Computed values

Ti on As's site in As2Se3 (C2/m) (on the 4i site with 6 Se neighbours at a mean 2.68 Å) was studied in HSE (remark: this charge state isn't settled), where its nearest-neighbour distance dNN of Ti (neighbour: Se), charge +1 equals 2.43 Å, its Ti displacement from the ideal lattice site, charge state +1 equals 0.05 Å, its nearest-neighbour distance dNN of Ti (neighbour: Se), charge 0 equals 2.60 Å, its Ti displacement from the ideal lattice site, charge state 0 equals 0.14 Å, its nearest-neighbour distance dNN of Ti (neighbour: Se), charge -2 equals 2.52 Å and its Ti displacement from the ideal lattice site, charge state -2 equals 0.19 Å.